Task: estimate the PBEsol on HSE06 geometries result for a Si dangling bond (backed by two N and one O) with B in place of the Si (charge 0; 4.0 Å into the amorphous Si4O5N2 from the interface; nearest its centre are B at 0.0 Å, O at 1.4 Å and N at 1.5 Å) in a stack of Si4O5N2 on Si(001) (remark: atoms' shifts narrowly missed their lab check; one small model of the interface).
Answer: initial-state Si 2p binding-energy shift caused by the defect (one atom 3.1 Å from the defect's centre) 0.18 eV, initial-state N 1s binding-energy shift caused by the defect (one atom 3.2 Å from the defect's centre) 0.04 eV, initial-state O 1s binding-energy shift caused by the defect (one atom 3.4 Å from the defect's centre) -0.01 eV, initial-state O 1s binding-energy shift caused by the defect (one atom 3.7 Å from the defect's centre, the lower in value of 2 sorts there) -0.01 eV, initial-state O 1s binding-energy shift caused by the defect (one atom 3.7 Å from the defect's centre, the higher in value of 2 sorts there) 0.05 eV and initial-state N 1s binding-energy shift caused by the defect (mean over 2 atoms 3.8 Å from the defect's centre) 0.03 eV

Task: estimate the r2SCAN result for Br bound to the N vacancy in MoN [Pnma, #62] (remark: not checked against measurements; the small cell strains the interstitial, raising its energy).
Answer: log10 of the vacancies per host atom needed to trap half of the Br (100 °C) -54.7, log10 of the vacancies per host atom needed to trap half of the Br (400 °C) -30.3 and log10 of the vacancies per host atom needed to trap half of the Br (800 °C) -18.9

Task: estimate the transition-state theory on RPBE with PBEsol's prefactor result for a single Co atom adsorbed at a close-packed step of Ta(110) (remark: the same calculation in r2SCAN+rVV10 missed its lab check on barriers; functionals disagree on its spin).
Answer: rate per path of hopping along the step's foot (25 °C) 23000 s⁻¹, rate per path of hopping along the step's foot (100 °C) 980000 s⁻¹, rate per path of hopping along the step's foot (250 °C) 6.9e+07 s⁻¹ and rate per path of hopping along the step's foot (400 °C) 7.3e+08 s⁻¹

Q: What does rev-vdW-DF2//r2SCAN+rVV10 give for the reaction OH* + MeOH → OMe* + H2O (surface group's replacement) on hydroxylated (0001) slab of hexagonal La<sub>2</sub>O<sub>3</sub> bearing 10.0 OH per square nanometer of surface (surface cell area 1.20 nm²) (remark: not checked against measurements)?
A: The adsorption energy before reaction (negative if bound) is -0.95 eV, the reaction energy (from the separated reactants to the separated products) is -0.08 eV, the reaction energy (from the separated reactants to the adsorbed products, before desorption) is -0.43 eV and the desorption energy of the gaseous product is 0.34 eV.

Task: estimate the r2SCAN ΔSCF on HSE06 geometries result for an O atom (bonded to 2 Ga at 1.79 to 1.93 Å and 1 In at 2.15 Å; 4.6 Å from the defect's centre; 4.6 Å into the amorphous InGa3Zn2O8 from the interface) at an O vacancy (charge 0; 6.5 Å into the amorphous InGa3Zn2O8 from the interface) in a stack of amorphous Al2O3 on amorphous InGa3Zn2O8 (remark: atoms' shifts narrowly missed their lab check; one small model of the interface; not converged with the cell's size).
Answer: core-level O 1s binding-energy shift (relative to the same atom without the defect) -0.14 eV

Task: estimate the transition-state theory on rev-vdW-DF2//r2SCAN+rVV10 result for the reaction O-SiMe(OMe)2* + O3 → O-Si(OMe)2(OOOMe)* (oxidant's insertion; following O-H* + SiMe(OMe)3 → O-SiMe(OMe)2* + MeOH; the grafted Si is bonded to one O of the surface) on hydroxylated (101) surface of α-cristobalite SiO<sub>2</sub>, 4.9 OH nm⁻², all single silanols (surface cell area 1.63 nm²) (remark: not checked against measurements; a spin crossing wasn't calculated; one determinant describes ozone poorly; other bonds change too).
Answer: log10 of the rate of crossing the barrier in s⁻¹ (from the gas at 1 Torr, per free site, 100 °C) -9.3, log10 of the rate of crossing the barrier in s⁻¹ (from the gas at 1 Torr, per free site, 200 °C) -7.0, log10 of the rate of crossing the barrier in s⁻¹ (from the gas at 1 Torr, per free site, 300 °C) -5.5, log10 of the rate of crossing the barrier in s⁻¹ (from the gas at 1 Torr, per free site, 400 °C) -4.4, log10 of the rate constant of crossing the barrier in s⁻¹ (from the adsorbed state, 100 °C) -1.8 and log10 of the rate constant of crossing the barrier in s⁻¹ (from the adsorbed state, 200 °C) 1.0

Q: What does DD-PBE0 on r2SCAN geometries give for Ir_i in amorphous ZrSiO<sub>4</sub> (in charge state +2, E<sub>F</sub> = (E<sub>VBM</sub> + E<sub>CBM</sub>)/2, averaged over the most favourable site per cell) (remark: not checked against measurements; a learned potential made the glass)?
A: The solution energy (against a free Ir atom) is -3.69 eV.

Task: estimate the DD-r2SCAN result for H at an interstitial site neighboring F substituting for O (H<sub>i</sub>–F<sub>O</sub>) in HfZrO<sub>4</sub> [Pc, #7] (on the O sublattice with 1 Hf and 2 Zr neighbours, average bond length 2.11 Å, total magnetization 1 μB for q = -1 and 0 μB for q = -2) (remark: one charge is never the lowest (negative U); the host also self-traps holes; such values missed their lab check).
Answer: vertical emission energy if radiative (hole capture at charge -2) 4.08 eV